Simulation summary

crystal & space group & theory & computed onset above band gap [eV] & onset of direct absorption at 10 per μm [eV] & direct absorption at 589 nm [per μm] & efficiency of an ideal solar cell 0.5 μm thick by direct absorption [%] \\
\hline
Ca2AuN & R3m & r2SCAN shifted to the HSE06 gap & 0.18 & 1.54 & 37 & 26.5 \\
TlMnScS3 & Cmcm & r2SCAN shifted to the HSE06 gap & 0.31 & 2.89 & 0.00 & 8.4 \\
Ba3PdBi2 & Pnma & r2SCAN+rVV10 shifted to the HSE06 gap & 0.12 & 1.49 & 39 & 18.4 \\
CsRbZn2As2 & P-3m1 & r2SCAN+rVV10 shifted to the HSE06 gap & 0.03 & 1.88 & 15 & 31.6 \\
CaMg2BiAs & P3m1 & r2SCAN shifted to the HSE06 gap+SOC & 0.62 & 2.12 & 8.9 & 14.0 \\
Rb3TaTe2S2 & Fmm2 & r2SCAN+rVV10 shifted to the HSE06 gap & 0.02 & 2.98 & 0.00 & 11.5 \\
BaScBSe4 & P2_1/m & r2SCAN shifted to the HSE06 gap & 0.44 & 3.17 & 0.49 & 14.8 \\
Na2CaCeTe4 & P2/m & r2SCAN+rVV10 shifted to the HSE06 gap & 0.42 & 1.98 & 23 & 21.2 \\